First-principles data

Formula  Symmetry  Case  Theory  Remark  Result
one Ir atom on suspended single-layer 1H-MoSe2 with one O substituting for Se on the upper side  -  -  HSE06+rVV10 on r²SCAN+rVV10 geometries  not checked against measurements  barrier to pass through the sheet from its deepest site 1.41 eV
L12 ZrIr3  Pm-3m  r2SCAN-optimized geometry  r²SCAN + spin-orbit coupling  -  ballistic conductance per area (across the (001) plane) 0.859 ×10¹⁵ S/m²; ballistic conductance per area (across the (110) plane) 0.837 ×10¹⁵ S/m²; ballistic conductance per area (across the (111) plane) 0.842 ×10¹⁵ S/m²
isolated Bi atom on a suspended pristine 1H-MoTe2 monolayer  -  at its adsorption site  r²SCAN+rVV10  -  Bader charge of Bi 0.08 e; Hirshfeld moment of Bi 2.37 μB; net spin moment 3 μB; shortest Bi-Te distance 3.57 Å
clean p(2×2)-reconstructed Si(100) surface with asymmetric (buckled) dimers after uptake of 3.4 F atoms/nm²  -  reaction HF(g) → F(surface) + 1/2 H2(g), 1.18 nm² slab cell  RPBE//r²SCAN+rVV10  r2SCAN+rVV10 missed its lab check on metals  mean reaction energy (from zero up to this coverage) -1.68 eV
HfO2  Pca21  C on O's site, charge +1, spin 1/2, on the O site with 4 Hf at a mean 2.18 Å, about C1 symmetry, nucleus: Hf with 6 O at 2.02 to 2.35 Å and 1 C at 2.51 Å, 2.51 Å from the atom with the most spin  DD-PBE0 on HSE06 geometries  the electron may be partly the host's own; the isotropic part lacks core polarization  isotropic ¹⁷⁷Hf hyperfine coupling a 28.4 MHz; axial ¹⁷⁷Hf hyperfine coupling b (A∥ = a + 2b) 6.96 MHz
rhombohedral MoS2  -  Ta_i  HSE  -  distance from the Ta atom to its nearest neighbour, S (charge +3) 2.42 Å; distance from the Ta atom to its nearest neighbour, S (charge +2) 2.41 Å; distance from the Ta atom to its nearest neighbour, S (charge +1) 2.37 Å; distance from the Ta atom to its nearest neighbour, S (charge 0) 2.36 Å
oxygen vacancy (V_O) close to the interface between amorphous SiO2 and amorphous InGaZnO4  -  5.5 Å into the amorphous SiO2 from interface 1, total charge +1, reaction: among the atoms of Si-H-Si, a step that breaks O-Si and Si-H and forms In-O, O-H and Si-Si  r²SCAN + harmonic transition-state theory  one path at one site in one model; a more direct path may be much lower; only H's modes are counted; no tunnelling; not checked against measurements  kinetic isotope effect on the forward rate, hydrogen over deuterium (at 125 °C) 2.1; kinetic isotope effect on the forward rate, hydrogen over deuterium (at 400 °C) 1.7; kinetic isotope effect on the reverse rate, hydrogen over deuterium (at 125 °C) 3.6; kinetic isotope effect on the reverse rate, hydrogen over deuterium (at 400 °C) 2.3
gas-phase conversion of SiBr4 to SiBr3I via protonolysis by HI with release of HBr  -  -  transition-state theory with Eckart tunneling on PW6B95-D3(BJ)//ωB97X-D3(BJ)  the same calculation in ωB97M-V missed its lab check on rates  log10 of the rate constant in cm³ molecule⁻¹ s⁻¹ (100 °C, high-pressure limit) -35.8; log10 of the rate constant in cm³ molecule⁻¹ s⁻¹ (200 °C, high-pressure limit) -30.9; log10 of the rate constant in cm³ molecule⁻¹ s⁻¹ (300 °C, high-pressure limit) -27.7; log10 of the rate constant in cm³ molecule⁻¹ s⁻¹ (400 °C, high-pressure limit) -25.4
Sn in place of Ti at the 180° domain wall on (100) in tetragonal BaTiO3  -  with a and b clamped to SrTiO3, charge 0, defect at (0.5, 0.5, 0.5) of the non-polar parent's cell, one defect per 65 Å² of wall  r²SCAN on r²SCAN+rVV10 geometries  not checked against measurements; the defect partly reverses its neighbours  binding energy to the wall (positive if they attract) 0.033 eV; size of its energy difference between the two domains 0.000 eV
removal of one neutral hydrogen atom from TeH(NCO)⁺ in vacuum to leave Te(NCO)⁺  -  -  ωB97M-V//ωB97X-D3(BJ)  not checked against measurements  dissociation energy at 0 K 2.55 eV
Ge interstitial in a-Al2O3  -  +2 charge state, average over supercells  r²SCAN  a learned potential made the glass; a saddle is unconfirmed  Bader charge of Ge (at the transition state of migration) 1.27 e; net spin moment (at the transition state of migration) 0 μB; distance from Ge to its nearest atom (at the transition state of migration) 1.84 Å; strain energy of the glass (at the transition state of migration) 6.82 eV
an extra H atom in amorphous Ti35Al15N50  -  in one cell, at the highest saddle of the easiest endless path, with nearby atoms N 1.28, Ti 1.88, Ti 1.92, Ti 2.02 Å away  r²SCAN  a learned potential made the glass  imaginary vibrational frequency of H in the fixed host (lowest of three modes) 877 cm⁻¹; vibrational frequency of H in the fixed host (middle of three modes) 1136 cm⁻¹; vibrational frequency of H in the fixed host (highest of three modes) 1370 cm⁻¹
the reaction IrH(PF3)4(g) + 5/2 [Al(N(CH3)2)3]2(g) → IrAl(s) + 4 AlF3(g) + 15 CH3NCH2(g) + 2 H2(g) + 4 PH3(g)  -  -  optB88-vdW//rev-vdW-DF2  this method missed its lab check, putting depositions too far uphill  electronic reaction energy 17.66 eV; reaction free energy with each gas at 1 bar (200 °C) -2.36 eV; reaction free energy with each gas at 1 bar (300 °C) -5.92 eV; reaction free energy with each gas at 1 bar (400 °C) -9.48 eV
gas-phase dissociative electron attachment e⁻ + MoOCl(OEt) → MoO(OEt) + Cl⁻  -  -  CCSD(T)//ωB97X-D3(BJ)  not checked against measurements; some of this molecule's thresholds have a large triples correction  thermochemical threshold energy at 0 K 0.77 eV
TiO2 (anatase, (101) surface, no adsorbates)  -  ordered monolayer of the thiol C11H24OS (R-SH → RS* + H*, R = 11-hydroxyundecyl, H* on a surface anion), 5.17 molecules per square nanometre, with 2 in the computational cell  rev-vdW-DF2  this kind of calculation missed its lab check; protons moved, so the layer isn't quite the equation's product  monolayer thickness (from the uncoated surface's top atom to the molecules', not counting H) 14.8 Å
gaseous Ga(EtCp)Me2⁺  -  doublet, rearranged, cation of: (ethylcyclopentadienyl)dimethylgallium  ωB97X-D3(BJ)  -  zero-point energy 5.765 eV
gaseous CrOBr2⁻  -  anion of: dibromooxochromium  ωB97M-V//ωB97X-D3(BJ)  -  ground-state spin multiplicity 4
an extra Ru atom in hydrogenated amorphous silicon carbide (SiC:H) with 42% H  -  Fermi level at mid-gap  DD-PBE0 on r²SCAN geometries  not checked against measurements; the glass is a bond-switching model  most stable charge state 0.00 e
gaseous Os(PF3)3  -  -  ωB97M-V//PBE0-D3(BJ)  a ground state's spin is unsure  ground-state spin multiplicity 1
the gas-phase dissociative ionization e⁻ + OsBr2 → OsBr⁺ + Br + 2 e⁻  -  -  CCSD(T)//ωB97X-D3(BJ)  not checked against measurements; includes a large, rough spin-orbit shift  thermochemical threshold energy at 0 K 11.98 eV
4H-SiC(0001):OH (all top Si atoms singly terminated)  -  N atom (in C8H25HfN4; bonded to 2 C and Hf; accepting an H bond from O; one of 2 alike) of reacted Hf(NMe2)4 (turned into C8H25HfN4 (with H from the slab, on O)), coverage = 1.02/nm2  r²SCAN ΔSCF on r²SCAN+rVV10 geometries  its lab check passed, but had no case like this; an idealized termination; other products may be lower  core-level N 1s binding energy (from the vacuum level of the adsorbate-free surface, calibrated to one measured line) 402.77 eV
(0001) facet of a graphite crystal  -  one impact of a neutral 5 eV Ar atom, snapshot at maximum force on the projectile, 45° off normal, 0 K slab, initial line of flight 1.90 and 0.92 Å from two outermost-layer C atoms  RPBE on r²SCAN geometries  not checked against measurements; one trajectory, not a mean  potential energy (relative to the slab at rest and the projectile far away) 1.99 eV
a-Ga-Zn-O (cation ratio Ga:Zn = 1:2)  -  Zn atom (bonded to 4 O at 1.92 to 2.13 Å), undefected host, quenched structure no. 1  LAK on r²SCAN geometries  such values missed their lab check; a learned potential made the glass  quadrupole coupling C_Q of ⁶⁷Zn 23.7 MHz
the gas-phase dissociative electron attachment e⁻ + CFI → CI⁻ + F  -  -  B2GP-PLYP-D3(BJ)//ωB97X-D3(BJ)  not checked against measurements  thermochemical threshold energy at 0 K 3.12 eV
gas-phase reaction Ga(NiPr2)3 → Ga(NHiPr)(NiPr2)2 + propene  -  -  PBE0-D3(BJ)  not checked against measurements  reaction enthalpy at 298 K 51.8 kJ/mol; reaction entropy at 298 K and 1 bar 211 J/(mol K)
α-cristobalite SiO2(101) terminated by 4.9 non-geminal single silanol groups per nm²  -  reaction O-Mg(C5H5)* + H2O → O-Mg(OH)* + CpH (co-reactant's ligand exchange; following O-H* + MgCp2 → O-Mg(C5H5)* + CpH; the grafted Mg is bonded to one O and one OH of the surface), in-plane supercell area 1.63 nm²  RPBE//r²SCAN+rVV10  r2SCAN+rVV10 missed its lab check on barriers  activation barrier (from the adsorbed state) 0.46 eV; transition-state energy (relative to the separated reactants) -0.02 eV; reverse barrier (from the adsorbed products) 0.45 eV; overall barrier (largest rise from any state to a later one, desorption included) 0.46 eV
elementary step CH2C(CH)N* + * → CH2CCH* + N* on θ-CuAl2(001) with Al termination  -  -  optB88-vdW//rev-vdW-DF2  the same calculation in rev-vdW-DF2 missed its lab check; the surface itself rearranges  activation barrier from the adsorbed reactant 1.35 eV
a single Mo adatom on two layers of pseudomorphic Zn on Cu(111)  -  -  r²SCAN+rVV10  not checked against measurements; the adatom is metastable, as it's lower once it enters or rearranges the surface; functionals disagree on its spin; the added element's arrangement is assumed  hopping diffusion barrier in the easiest direction 0.079 eV
low-density a-InGaZnO4 model with ρ = 4.75 g·cm⁻³  -  O atom (neighbours Ga at 1.88 Å (which has 4 O), Ga at 1.95 Å (4 O), Ga at 2.02 Å (4 O); 1.68 Å from the defect) at an O vacancy (charge +2; the missing O was bonded to 1 In and 2 Ga; nearest metals Ga at 1.9 Å, Ga at 2.0 Å, In at 2.4 Å, Ga at 3.3 Å and Ga at 3.5 Å)  LAK on r²SCAN geometries  such values missed their lab check; a learned potential made the glass  quadrupole coupling C_Q of ¹⁷O 5.49 MHz; field-gradient asymmetry η 0.33
perovskite CaTiO3 with 1 Y and 1 Ta both substituting for Ti per 8 formula units  -  lowest-energy config. found, stress σ = 0, s.g. P1  GGA-PBEsol  not checked against measurements  lowest zone-center optical phonon (40-atom cell, no LO-TO splitting) 60 cm-1; highest zone-center optical phonon (40-atom cell, no LO-TO splitting) 820 cm-1
scission of surface-bound CH3CH into surface-bound CH3 and CH on the Al/Rh termination of RhAl(110)  -  -  rev-vdW-DF2  -  C-C distance in the transition state (breaking bond) 2.25 Å; magnitude of the transition state's imaginary frequency (rigid slab) 327 cm-1; net Bader charge on the adsorbate in the transition state -0.95 e; zero-point correction to the forward barrier -0.08 eV
β-Si3N4  P63/m  O on N's site, on the N site with 3 Si neighbours at a mean 1.74 Å, net spin 1 μB at charge -2 and 0 μB at charge -3, in a metastable form at charge -2  HSE  it has rearranged away from the named sites; one charge is never the lowest (negative U); such values missed their lab check  emission width at 0 K (electron capture at charge -2) 0.61 eV; emission width at 0 K (hole capture at charge -3) 0.60 eV